- splitting of chemisorbed Ru(C₂H₅) into a ruthenium adatom and adsorbed C₂H₅ on Ru(0001): rev-vdW-DF2 Ru-C bond length in the transition state (breaking bond) 2.61 Å, ν_imag of the transition state (magnitude, slab frozen) 123 cm^-1, net Bader charge on the adsorbate in the activated complex -0.23 e, zero-point energy correction to the forward activation energy -0.04 eV